Computed values

We ran transition-state theory with Eckart tunneling on r²SCAN-D4//ωB97X-D3(BJ) on RhCl₃ + (CH₃)₃CNH₂ → Rh((CH₃)₃CNH)Cl₂ + HCl (protonolysis, gas phase) (remark: the same calculation in ωB97M-V missed its lab check on rates; a ground state's spin is unsure; needs a change of spin, so may be far slower; overstated, as the saddle lies below the reactants; the pair may be trapped as a complex) and found that its log10 k (k in cm³ molecule⁻¹ s⁻¹, 100 °C, singlet path, high-pressure limit) is -10.8, its log10 k (k in cm³ molecule⁻¹ s⁻¹, 200 °C, singlet path, high-pressure limit) is -11.8, its log10 k (k in cm³ molecule⁻¹ s⁻¹, 300 °C, singlet path, high-pressure limit) is -12.3 and its log10 k (k in cm³ molecule⁻¹ s⁻¹, 400 °C, singlet path, high-pressure limit) is -12.7.
When the gas-phase reaction WOF₄ + CH₃SH → WO(CH₃S)F₃ + HF is calculated with transition-state theory with Eckart tunneling on CCSD(T)//ωB97X-D3(BJ) (remark: the same calculation in ωB97M-V missed its lab check on rates; its basis overbinds saddles with such heavy atoms, so the barrier is probably too low), the decadic logarithm of the reaction rate constant in cm³ per molecule per second at 100 °C in the high-pressure limit is -20.2, the decadic logarithm of the reaction rate constant in cm³ per molecule per second at 200 °C in the high-pressure limit is -18.9, the decadic logarithm of the reaction rate constant in cm³ per molecule per second at 300 °C in the high-pressure limit is -18.0 and the decadic logarithm of the reaction rate constant in cm³ per molecule per second at 400 °C in the high-pressure limit is -17.4.